- MoS2 (molybdenum disulphide), Sb atom occupying a Mo lattice site in a sheet, 1 in 12: DFT-PBE unit cell dimension a 3.246 Å, thickness t measured between outermost atomic centres 3.126 Å, average distance from the dopant site to its 6 nearest neighbors 2.590 Å, per-atom area change ΔA/A0 3.914 %
- GeSiO4 [P-421m], (100) surface, 8.5 Å film: optB88-vdW (remark: doubtful: it includes the strain energy of another functional's geometry) surface formation energy 1.28 J/m²
- hexagonal SnMoS4 [P-6m2, No. 187], In atom occupying a Sn lattice site, 1 in 4: DFT (LDA) ΔE_sub -0.21 eV
- tetragonal LiAg2NbS4 [P-42m, No. 111]: DFT-PBEsol (remark: doubtful: the cell and its end members may not have kept one structure) excess enthalpy over a mechanical mixture of P-43m Li3NbS4 and P-43m Ag3NbS4 -9.013 meV per atom